Calculated properties

At the r2SCAN level, an unsaturated Ge bond with Ge_2Si back-bonds near the SiO<sub>2</sub>/Si<sub>0.25</sub>Ge<sub>0.75</sub>(001) interface, Si<sub>0.25</sub>Ge<sub>0.75</sub> being strain-free (0.5 Å into the Si0.25Ge0.75 from interface 2, total charge 0, reaction: Ge• + HCl → Ge-Cl + H) (remark: one path at one site in one model; not checked against measurements) shows an initial-state energy relative to the isolated neutral dangling bond and gas-phase HCl of -0.09 eV, an energy of the final state with respect to the neutral dangling bond plus free HCl of 1.07 eV and an E(separated products) − E(separated reactants) of 1.12 eV.
At the HSE06 on r2SCAN+rVV10 geometries level, a free-standing (112) film of 8 cation layers cut from tetragonal (P42/nmc) Hf0.5Zr0.5O2 (indexed on a 3.6 × 3.6 × 5.2 Å cell, Hf and Zr in alternate planes, with 1 × (O replaced by NH) on each face per 37 Å² cell) (remark: not checked against measurements; it may have no barrier to the lower form; sensitive to the arrangement of H; only metastable; the k-mesh can miss a band edge) shows a mean ionization potential (IP) of the top and bottom surfaces of 6.56 eV, an electron affinity averaged over both surfaces of 1.36 eV and a calculated E<sub>gap</sub> (counting any surface states) of 5.21 eV.
According to LAK on r2SCAN geometries, an O atom (bonded to 4 In at 2.11 to 2.53 Å) in amorphous phase of In-Ga-Zn-O with 4:1:1 cation stoichiometry (no defects, quench #7) (remark: such values missed their lab check; a learned potential made the glass) has a ¹⁷O quadrupole coupling constant (C_Q) of 2.57 MHz.
At the r2SCAN on HSE06 geometries level, Sc at the La position in hexagonal lanthanum oxide (charge +1, spin 1/2, about Cs symmetry, nucleus: O with 1 Sc at 2.01 Å and 3 La at 2.45 to 2.62 Å, 3.01 Å from the atom with the most spin, mean of 2 alike) shows a ¹⁷O quadrupole coupling constant of -1.44 MHz and a Voronoi atomic spin population ρ of 0.062 electrons.